First-principles data

RPBE run on the Σ3 (55-1)/(117)[1-10] asymmetric tilt grain boundary in fcc Cu, pulled along its normal at 0 K with the lateral lattice held, 53-site bicrystal 2.5 Å across at its narrowest with boundaries 13 Å apart, 450 eV cutoff, strain counted from the clean bicrystal's length, tension positive finished: normal stress (at 0% strain) = -0.2 GPa, normal stress (at 3% strain) = 3.8 GPa, normal stress (at 6% strain) = 6.9 GPa, normal stress (at 9% strain) = 9.6 GPa, normal stress (at 12% strain) = 11.8 GPa, normal stress (at 12.75% strain) = 10.7 GPa